Calculated properties

Q: What does r2SCAN give for an O atom (bonded to 2 In, 1 Ga and 1 Zn; 3.59 Å from the defect) at interstitial H (charge -1; as a hydroxyl; nearest metals Ga at 2.5 Å, Ga at 2.7 Å, In at 2.8 Å, Ga at 3.2 Å and Zn at 3.2 Å) in amorphous form of InGaZnO4 (remark: not checked against measurements; a learned potential made the glass; it may ionize in a larger cell; metals trap two of the electrons, and in HSE06 such forms are almost never as stable as charge +1; includes a lasting rearrangement of the glass; without the cell's charged background, about 0.2 eV higher per unit of positive charge; with the core hole its sign may differ)?
A: The initial-state O 1s binding-energy shift (relative to its element's mean in the defect-free film) is 0.33 eV and the initial-state O 1s binding-energy shift (relative to the same atom without the defect) is 0.09 eV.